Calculated properties

orthorhombic titanium orthosilicate (Cmmm, #65)
functional: rigid-ion Morse (force field)
frequency of the lowest Γ-point optical mode (negative values denote imaginary frequencies): 38.45 1/cm

orthorhombic ordered Ta₀.₅Nb₀.₅MoS₄ (Imm2, #44), under biaxial strain of +2% in the (010) plane
functional: PBE+D3(BJ)
mean atomic volume: 18.6 Å³/atom